crystal  symmetry  method  net magnetic moment [μB/atom]
liebenbergite (Ni2SiO4)  -  r2SCAN+U  0.00
K4Zn5Mo6O25  R3  DFT (r2SCAN)  0.00
TlCu31O48  R3  r2SCAN+U  0.03
Sr15LaTi7IrO32  Pm  r2SCANh  0.00
Ta3SiC2  P63/mmc  DFT (r2SCAN)  0.00
ordered Ta0.5Nb0.5Pt2  C2/m  DFT (r2SCAN)  0.00
ilmenite KSbO3  -  PBE0  0.00
LaAc4Mg2AlSi2N10  P2_1/m  r2SCAN+rVV10  0.00
KHf2Se4  Pnma  r2SCAN+rVV10  0.00
Bi2O2Te  P-3m1  hybrid DFT (HSE06)  0.00
Ca2Zn2ThSi3O12  I4_1/acd  DFT (r2SCAN)  0.00
Ni9Rh2O13  C2/m  DFT (r2SCAN)  0.00
Mg4Ni3Ga2O10  P-1  hybrid DFT (HSE06)  0.00
Sc4SiTe3  P2/c  DFT (r2SCAN)  0.00
Cd4Te3Se  I-42m  DFT (r2SCAN)  0.00
K2CuVTe4  Fddd  r2SCAN+rVV10  0.00
In3AlAs4  P-43m  hybrid DFT (HSE06)  0.00
Ge2Ru3O10  P-42_1m  DFT (r2SCAN)  0.00
Hf8Al2Pb2N5  P-3m1  DFT (r2SCAN)  0.00
B5C2N5  P2/c  DFT (r2SCAN)  0.00
Li3Zn2Be2Al3S10  I-42d  DFT (r2SCAN)  0.00
ScGe2Te2  R-3m  DFT-PBEsol  0.00
Ta2VO6  P4_2/mnm  r2SCAN+U  0.00
MgCN2  R-3m  r2SCAN+rVV10  0.00
Zn2GaTaN4  Pbca  DFT (r2SCAN)  0.00
SrY2Al2O7  I4/mmm  r2SCAN+rVV10  0.00
Hf2Al2C3Bi  R-3m  DFT (r2SCAN)  0.00
Ba12BiV7O30(O2)  Cm  DFT (r2SCAN)  0.00
KCa4Hg2TlC16  P3m1  r2SCAN+rVV10  0.00
RbMo2O4  P-1  DFT (r2SCAN)  0.00
Ba4MnRh4Cu  P2/m  r2SCAN+rVV10  0.06
lautite (CuAsS)  -  hybrid DFT (HSE06)  0.00